Computed values

Compound  Space group  Method  Remark  Electron effective mass [electron masses]
CsCdBiBr6  P312  GGA-PBEsol  doubtful  0.90